Computed values

BiPF10 (P-1), under biaxial strain of +3% in the (010) plane, other dimensions fixed by PBE+D3(BJ) → calculated band gap 1.75 eV